DFT results

r2SCAN run on (100) Al3CuPt4 surface (Fmmm, No. 69), t_film = 5.9 Å finished: average distance from each atom to its closest neighbor = 2.544 Å, vertical distance between the film's topmost and bottommost nuclei = 4.333 Å, shortest nearest-neighbor distance = 2.461 Å